Simulation summary

Crystal & Symmetry & Case & Functional & Remark & Result \\
\hline
HfFeOs2Al2 & P-3m1 & - & r²SCAN & - & net magnetic moment 0.00 μB/atom \\
Al$_{8}$Nb$_{3}$Ti & P4/mmm & - & r²SCAN & the magnetic order is undecided & largest atomic moment 0.11 μB; magnetisation 0.00 T; size of the spin polarisation at Fermi level 2 %; lead of parallel spins over the best other order 0.0 meV per magnetic atom \\
Si$_{9}$P$_{4}$S$_{12}$ & P$\bar{4}$3m & non-spin-polarized & HSE06 & - & calculated least direct gap 3.96 eV; density 1.09 g/cm³ \\
PaSr$_{2}$N$_{3}$ & C2/m & - & r²SCAN & - & shear modulus 66 GPa; Young's modulus 167 GPa \\
BaSr8CaSi4Se8 & P21/m & - & r²SCAN & - & density 4.07 g/cm³; energy above competing phases 37 meV/atom; cohesive energy 4.42 eV/atom \\
Zr$_{3}$Hf$_{5}$Sc$_{2}$C$_{5}$N$_{5}$ & P2/c & - & r²SCAN & - & density 9.46 g/cm³; energy above competing phases 16 meV/atom; cohesive energy 7.56 eV/atom; states at Fermi level 0.17 per eV per atom \\
AgF$_{3}$ & C2/c & - & HSE06 & - & calculated least direct gap 2.11 eV; calculated band gap with spin-orbit coupling 1.90 eV \\
Zr4MoC5 & I4/m & - & r²SCAN & - & shear modulus 180 GPa; Young's modulus 437 GPa \\
AlLaCaO$_{4}$ & I4mm & - & r²SCAN & - & density 5.30 g/cm³; energy above competing phases 29 meV/atom; cohesive energy 6.47 eV/atom \\
Pt$_{3}$Te$_{8}$ & P$\bar{3}$m1 & (0001) surface & r²SCAN & - & surface energy 0.29 J/m2 \\
MnP-type NiGe & - & - & r²SCAN & - & formation energy -0.27 eV/atom \\
MoLaN$_{3}$ & R3c & - & GGA-PBEsol & - & density 7.24 g/cm³ \\
ZnHgAs$_{2}$P$_{2}$ & P2$_{1}$/c & - & r²SCAN & - & formation energy -0.14 eV/atom \\
MoB$_{2}$O$_{6}$ & P$\bar{1}$ & - & r²SCAN & - & formation energy -2.27 eV/atom \\
TlAg31S16 & Imm2 & - & r2SCANh & - & formation energy -0.15 eV/atom \\
MgKRbSiTe$_{2}$Se$_{2}$ & Cmm2 & - & HSE06 & - & calculated least direct gap 2.62 eV; calculated band gap with spin-orbit coupling 2.39 eV \\
AlCu$_{2}$ & P6$_{1}$22 & (0001) surface, slab: large & r²SCAN & - & adsorption energy of Cl by r2SCAN -1.01 eV \\
RbAl6Si2F27 & R32 & - & HSE06 & - & calculated least direct gap 9.43 eV \\
In$_{2}$SiO$_{5}$ & P2$_{1}$/c & - & the study of doping limits (r2SCAN, against HSE06's band edges) & - & n-type doping limit below the conduction-band bottom -0.74 eV; p-type doping limit above the valence-band top 1.53 eV \\
Nb5VO15 & Cc & - & r²SCAN & - & shear modulus 63 GPa; Young's modulus 161 GPa \\
Na$_{8}$Li$_{2}$H(CH$_{3}$)(CN$_{2}$)$_{4}$ & P$\bar{1}$ & - & r2SCAN+rVV10 & - & volume 11.7 Å³/atom \\
Zr$_{4}$HfGe$_{3}$ & I4/mcm & (411) surface & r²SCAN & - & work function 3.72 eV \\
TlIn$_{4}$O$_{6}$HCl$_{4}$ & Cmc2$_{1}$ & - & G0W0 from r2SCAN & - & calculated band gap by G0W0 2.27 eV \\
Pr$_{3}$SbSe$_{3}$ & C2 & - & HSE06 & 4f levels left out & calculated least direct gap 0.86 eV; calculated band gap with spin-orbit coupling 0.74 eV \\
BaNbF6 & R-3, #148 & - & r²SCAN & the magnetic order is undecided & net magnetic moment 0.12 μB/atom \\
Pd$_{6}$La$_{2}$Si & Immm & (101) surface & r²SCAN & - & work function 3.92 eV \\
CuCo$_{4}$Ti$_{3}$ & R$\bar{3}$m & - & r2SCAN, from the Fermi surface & - & mean plasma frequency 3.13 eV \\
Li6TeS2 & Immm & - & DD-RSH-CAM & - & calculated band gap by DD-RSH-CAM 4.08 eV \\
CoBiS & P2$_{1}$3 & - & r2SCAN+rVV10 & - & volume 17.4 Å³/atom \\
AgLi$_{2}$I$_{3}$ & Cmc2$_{1}$ & - & r2SCAN+rVV10 & - & density 4.22 g/cm³; energy above competing phases 10 meV/atom; cohesive energy 2.79 eV/atom \\
CuRbTe & P6$_{3}$/mmc & - & r2SCAN+rVV10 & - & formation energy -0.68 eV/atom \\
ZnCd$_{2}$Mg$_{2}$Li$_{5}$Te$_{5}$Br$_{5}$ & Pmn2$_{1}$ & - & r²SCAN & - & formation energy -1.23 eV/atom \\